Calculated properties

Within rev-vdW-DF2//r²SCAN+rVV10, the reaction O-SiH2(NEt2)* + H2O → O-SiH2(OH)* + HNEt2 (co-reactant's ligand exchange; following O-H* + SiH2(NEt2)2 → O-SiH2(NEt2)* + HNEt2; the grafted Si is bonded to one O of the surface) on hydroxylated monoclinic HfO2(-111), with 2.3 terminal OH and 2.3 bridging OH per nm² (1.31 nm² cell) (remark: not checked against measurements) is found to have an E$_{ads}$ of the unreacted molecule (negative = bound) of -1.12 eV, a ΔE$_{rxn}$ from the separated reactants to the separated products of -0.46 eV and a reaction energy from separated reactants to separated products, best site found of -0.56 eV.
Within rev-vdW-DF2//r²SCAN+rVV10, the reaction C5H5* → C5H4* + H* (ligand's decomposition on a metal; following CpH → C5H5* + H) on bare Cu(111) facet (slab model with a 0.88 nm² lateral cell) is found to have a forward activation energy of 1.87 eV and a reverse barrier of 0.71 eV.